Q: What does r2SCAN+rVV10 give for a two-dimensional (2D) nanosheet of boron phosphide (BP)?
A: The electron affinity is 4.16 eV.